First-principles data

Compound & Symmetry & Theory & Volume [Å³/atom] \\
\hline
Mg2Zn2Se3Te & Cm & MACE-MPA-0 (machine-learned potential) & 27 \\